- zinc-blende aluminium antimonide, Ta(Al) defect: DD-RSH-CAM (remark: spin-orbit coupling matters here, and is left out; less sure for a partly filled d or f shell) transition level above valence band (+1/0) 0.32 eV, transition level below conduction band (+1/0) 1.47 eV
- the gas-phase dissociative electron attachment e⁻ + Ru(allyl)(CO) → Ru(CO) + allyl⁻: CCSD(T)//ωB97X-D3(BJ) (remark: not checked against measurements; some of this molecule's thresholds have a large triples correction) thermochemical threshold energy at 0 K 2.54 eV
- gas-phase dissociative ionization e⁻ + Mo(NtBu)Cl2 → MoCl2⁺ + NtBu + 2 e⁻: r2SCAN-D4//ωB97X-D3(BJ) (remark: not checked against measurements) thermochemical threshold energy at 0 K 13.38 eV
- InGaZnO4 (R3m) with Sb on 11.1% of the In sites (1.4×10²¹ cm⁻³), crystal with Ga and Zn in separate layers, periodic array of neutral dopants, at the undoped r2SCAN lattice, no spin-orbit coupling: TASK on r2SCAN geometries (remark: not checked against measurements; one dopant per cell can't show mixed charge states) number of free carriers per dopant in the host's bands 0.00
- N2H4 adsorbed at the a-Al2O3 surface with an F density of 7.2 per nm², coverage 0.90 per nm², intact: RPBE-D3//r2SCAN+rVV10 (remark: not checked against measurements; one small patch, and a learned potential made the glass; the surface is metastable, as it has a lower form) adsorption energy (negative if bound) -1.71 eV
- Mn segregant at the Ta-terminated Rh(111)/WC-type TaN(0001) coincidence interface, one solute atom per 1.00 nm², matched at 16:13 surface cells, rotated by 13.9°, TaN strained by 1.5% and 1.5%: r²SCAN (remark: not checked against measurements; an idealized interface, with no sites tried inside the TaN; the host has moments that may be an artifact; the conductor would break within itself first) free-surface segregation energy from a substitutional site in bulk Rh (negative if bound) (solute on the TaN fracture surface) 0.61 eV
- hafnium zirconate [Pc], Al(Hf)-V(O) associate, polar orthorhombic phase, Hf and Zr in alternate (001) planes, charge +1, on the O site with 2 Hf at 2.04 to 2.13 Å and 1 Zr at 2.17 Å, atom: Al with 5 O at 1.83 to 1.93 Å, part of the defect: r²SCAN Bader charge of Al (ground state) 2.49 e
- gaseous ZnEt(OSiH3)⁻, doublet, anion of: ethyl(siloxo)zinc: ωB97X-D3(BJ) Hirshfeld charge on the Zn atom 0.08 e, Hirshfeld charge on the ethyl ligand -0.41 e, Hirshfeld charge on the siloxo ligand -0.67 e, Hirshfeld spin population on the Zn atom 0.70, Hirshfeld spin population on the ethyl ligand 0.16, Hirshfeld spin population on the siloxo ligand 0.14
- gas-phase dissociation SiH2Me2 → SiHMe2 + H: PBE0-D3(BJ)//ωB97X-D3(BJ) (remark: not checked against measurements) bond dissociation energy at 0 K 3.77 eV
- CuAu-ordered GaAlAs2 [P-4m2], Mo on Ga's site, an ordered alloy: DD-RSH-CAM highest stable charge 1 e, lowest stable charge -1 e
- Ir(111)-(2×2) with 0.25 ML of O in fcc sites, Cl atom (bonded to 3 Ir of the surface) of reacted ClF3 (split into Cl (on Ir) and 3 × F (on Ir)), coverage 0.98 per nm²: r2SCAN on r2SCAN+rVV10 geometries (remark: other products may be lower) Bader charge of Cl (ground state) -0.22 e, Bader charge of Cl (with the core hole, counting its charge) 0.09 e, adsorbate's gain of Bader electrons with the core hole (which overstates the charge transfer) 0.73
- one Ni atom on free-standing graphene with a N-substituted C monovacancy (3 N atoms replacing the rim atoms): HSE06+rVV10 on r2SCAN+rVV10 geometries (remark: the same calculation in r2SCAN+rVV10 missed its lab check) binding energy (at its deepest site, against the free atom, positive if bound) 4.47 eV, energy relative to the free atom (at the transition state for passing through) -3.00 eV, energy relative to an adatom on the pristine sheet (at its deepest site) -3.90 eV, energy relative to an adatom on the pristine sheet (at the transition state for passing through) -2.43 eV
- CH2C adsorbed on Si-terminated C54-TiSi2(111): optB88-vdW//rev-vdW-DF2 (remark: the same calculation in rev-vdW-DF2 missed its lab check) formation energy (against CH4(g) and H2(g)) 2.32 eV
- free pair of neutral ruthenium and barium atoms, lowest electronic state found, classical scattering by the repulsive part of the potential, by centre-of-mass energy: scalar-relativistic r2SCAN (remark: not checked against measurements) momentum-transfer cross section (at 100 eV) 5.13 Å², momentum-transfer cross section (at 300 eV) 3.47 Å², momentum-transfer cross section (at 1000 eV) 1.98 Å², momentum-transfer cross section (at 3000 eV) 1.08 Å²
- the aqueous cleavage of the Zr-N bond of ZrF3-NHZr(OH)3 (a cluster model of the oxidised surface of a nitride of Zr) by HCl, 3 further explicit waters, etchant at 1 mol/L, its parts already together, a path on which the metal first binds the new group: B3LYP-D4/C-PCM (remark: this method missed its lab check; the metal has fewer neighbors than in many solids, so may react far more easily than its film; the metal may hold too few waters; ωB97M-V's barriers on metals are below measured ones; forms with a further bridge, which can be much lower, were left out) Gibbs energy rise at 25 °C (between the two points that set ωB97M-V's barrier) 60.7 kJ/mol
- bare Ru(0001) surface, TiI4 adsorbed, 1.01 nm² cell, gas at 10 Pa: transition-state theory on rev-vdW-DF2//r2SCAN+rVV10 (remark: this method missed its lab check on desorption) log10 of the equilibrium fractional coverage by the intact molecule, ignoring reactions (250 °C) 0.0
- bixbyite diindium trioxide [Ia-3], Si(In) defect, S6-symmetric In site, charge +1, no free-carrier scattering, 1e20 defects/cm³, 300 K, relaxation-time approximation: r2SCAN + T-matrix and Boltzmann transport (remark: this method missed its lab check on dopants that give free carriers; the defect's scattering is probably a little low) phonon frequency (below which 50% of the heat is carried) 1.5 THz, phonon mean free path (below which 50% of the heat is carried) 130 nm
- amorphous InGaZnO_x (In/Ga/Zn molar ratio 2/2/1), O atom (bonded to 1 In, 1 Ga and 1 Zn at 1.86 to 2.12 Å), defect-free, quenched sample 7: r²SCAN (remark: such values missed their lab check; a learned potential made the glass) quadrupole coupling C_Q of ¹⁷O 4.05 MHz, field-gradient asymmetry η 0.58
- symmetric tilt grain boundary in hcp Re with tilt axis [1-210] and grain boundary plane (10-13): r²SCAN shortest Re-Re distance 2.55 Å
- InGaZnO4 quenched into the amorphous state at 3 K ps⁻¹, O atom (neighbours Ga at 1.83 Å (which has 4 O), Zn at 1.89 Å (4 O), Ga at 2.00 Å (4 O), In at 2.65 Å (6 O); 2.06 Å from the defect) at an O vacancy (charge +2; the missing O was bonded to 2 Ga and 1 Zn; nearest metals Ga at 1.9 Å, Zn at 1.9 Å, Ga at 2.0 Å, Zn at 3.2 Å and Zn at 3.3 Å): r2SCAN ΔSCF (remark: not checked against measurements; a learned potential made the glass; without the cell's charged background, about 0.2 eV higher per unit of positive charge) core-level O 1s binding-energy shift (relative to its element's mean in the defect-free film) 0.61 eV
- fcc Cu(111)/hcp Ru(0001) interface with 6.8 F atoms/nm², listed from the bottom up, matched at 13:12 surface cells, strained by up to 1.4%, each crystal's close-packed rows turned from the last one's by 16°: LAK + Landauer transport (remark: the same calculation in r2SCAN missed its lab check on sharp joins of pure metals; an idealized interface; a lower structure may exist) specific resistance 1.72 fΩ m², mean electron reflection probability (incident from the lower Cu) 63.4 %, mean electron reflection probability (incident from the upper Ru) 76.6 %, Landauer conductance per area 0.4067 ×10¹⁵ S/m²
- aqueous cleavage of the Si-O bond of Si(OH)2-O in the ring Si(OH)2O(SiH2O)3 (a cluster model of SiO2) by acid hydrolysis with H3O⁺, 3 further explicit waters, etchant at 1 mol/L, associative path: ωB97M-V/SMD//B3LYP-D4 (remark: this method missed its lab check; the change with temperature is unreliable; probably too high, as the hydronium must stay beside the bond) Gibbs energy barrier at 80 °C (largest rise from the reactants or any minimum reached first) 101.1 kJ/mol, log10 of the Eyring rate per bond in s⁻¹ (80 °C, 1 mol/L of etchant) -2.1, Gibbs energy barrier at 160 °C (largest rise from the reactants or any minimum reached first) 118.5 kJ/mol, log10 of the Eyring rate per bond in s⁻¹ (160 °C, 1 mol/L of etchant) -1.3
- first transition state in the aqueous cleavage of the Si-Si bond of SiH(SiH3)2-SiH3 (a cluster model of silicon) by HF2⁻ with NH4⁺, 3 further explicit waters, etchant at 1 mol/L, its parts already together, associative path; at this point: Si-F forms: ωB97M-V/SMD//B3LYP-D4 Si-Si Wiberg bond order (bond to the leaving group) 0.89, intrinsic atomic orbital charge on the central Si 0.24 e, intrinsic atomic orbital charge on the leaving Si 0.25 e, Si-F Wiberg bond order (forming bond) 0.16
- an isolated pair of neutral As and Tc atoms, lowest electronic state found: scalar-relativistic r2SCAN highest occupied orbital energy (0.3 Å apart) -3.86 eV, highest occupied orbital energy (0.35 Å apart) -5.40 eV, highest occupied orbital energy (0.4 Å apart) -5.51 eV, highest occupied orbital energy (0.45 Å apart) -5.09 eV, highest occupied orbital energy (0.5 Å apart) -3.93 eV, highest occupied orbital energy (0.6 Å apart) -4.09 eV